Simulation summary

Q: What does PW6B95-D3(BJ)//ωB97X-D3(BJ) give for the gas-phase addition MoO2(acac)2 + H2 → MoH(O)(acac)2(OH) (acac: acetylacetonate) (remark: not checked against measurements)?
A: The enthalpy change of the reaction at 298 K is 83.1 kJ mol⁻¹.

Task: estimate the LAK on r2SCAN geometries result for a Zn atom (bonded to 4 O at 1.87 to 2.19 Å) (the higher in coupling of 2 such) in amorphous InGaZnO4 (a-InGaZnO4) (defect-free, melt-quenched sample 2) (remark: such values missed their lab check; a learned potential made the glass).
Answer: nuclear quadrupole coupling constant C_Q of ⁶⁷Zn 34.1 MHz